DFT results

When HfSc3Ga4Sb4 (I4mm) is calculated with DFT-HSE06, the calculated band gap is 0.00 eV.